Computed values

MVS run on Bi2Pb7 [P-31m, trigonal], (0001) in-plane biaxial strain of -0.8% (remark: doubtful: the k-mesh, or the interpolation on it, may be too coarse) finished: average DOS within approximately ±0.2 eV of the Fermi level = 0.613 states/eV per atom
r²SCAN run on Pt7Nb6 [R-3m, rhombohedral] finished: single-crystal elastic constant C33 = 432.5 GPa, single-crystal elastic constant C44 = 40.30 GPa, VRH Poisson's ratio = 0.345, longitudinal sound velocity vl (polycrystalline) = 4.934 km s⁻¹, transverse acoustic velocity vT in polycrystalline form = 2.401 km s⁻¹, ΘD (elastic) = 314.5 K
BEEF-vdW run on Au5Mo [Cmmm, orthorhombic] (remark: not the ground state) finished: mean atomic volume = 18.4 A^3/atom
LDA run on CuLaO3 [Pm-3m, cubic], 16 GPa finished: calculated bandgap energy = 0.00 eV
SG4 run on Zn3PdBa [Pm-3m, cubic] finished: ΔHf = -0.24 eV per atom
LDA run on NbMnSr2O6 [Fm-3m, cubic] finished: average DOS within approximately ±0.2 eV of the Fermi level = 0.300 states/eV per atom, spin polarization ratio near the Fermi energy = 16.03 %, largest atomic spin magnetic moment = 2.901 Bohr magnetons
GGA-PBEsol run on InSb [R3m, rhombohedral], in the BiSb lattice finished: average DOS within approximately ±0.2 eV of the Fermi level = 0.725 states/eV per atom, avg. Fermi velocity vF = 8.965 10⁵ m/s, Hill shear modulus = 11.17 GPa, VRH-averaged elastic modulus E = 28.83 GPa, single-crystal elastic constant C11 = 39.10 GPa, single-crystal elastic constant C12 = 12.65 GPa; vs expt.: unstrained InSb (F-43m): shear modulus 23 GPa (isotropic average); unstrained InSb (zincblende, F-43m): Young's modulus 61.9 GPa (isotropic polycrystal average)
HISS+SOC run on ScHfGa4 [F-43m] finished: average DOS within approximately ±0.2 eV of the Fermi level = 0.265 states/eV per atom
GGA-PBEsol run on cubic double perovskite ZnUBa2O6, (001) in-plane biaxial strain of +4.5% finished: mean atomic volume = 15.3 A^3/atom
LDA run on Ni2CuIn [P4/mmm] (remark: doubtful) finished: avg. Fermi velocity vF = 4.240 10⁵ m/s
SevenNet-0 (machine-learned potential) run on ScBaO6I [P312, trigonal] (remark: without LO-TO splitting) finished: top zone-centre optical mode = 627 cm^-1
HSE run on Sn2CdMgPb2Se6 [C2, monoclinic] finished: unit cell dimension a = 7.315 Å, unit-cell edge length b = 12.61 Å, lattice parameter c = 7.318 Å, density = 6.642 g/cm3, mean nearest-neighbor separation = 2.851 Å, cell angle beta (conventional cell) = 110.8 °
r²SCAN run on KScS2O8 [C2/m, monoclinic] finished: mean atomic volume = 14.7 A^3/atom
r2SCAN+rVV10 run on Mo5Hf [Cmmm, orthorhombic] finished: mean atomic volume = 16.2 A^3/atom
r²SCAN run on Al3Ga2InP6 [P3m1, trigonal] (remark: doubtful) finished: electron effective mass = 0.35 m0
HSE run on HfZnCu2S4 [Pmn21, orthorhombic] finished: mean atomic volume = 20.2 A^3/atom